Compound; Space group; Functional; V/N [Å³/atom]
Pt2CoNiCu2Al4; Cm, monoclinic; hybrid DFT (HSE06); 14.4
Mg4CuZn; I422, tetragonal; hybrid DFT (HSE06); 19.1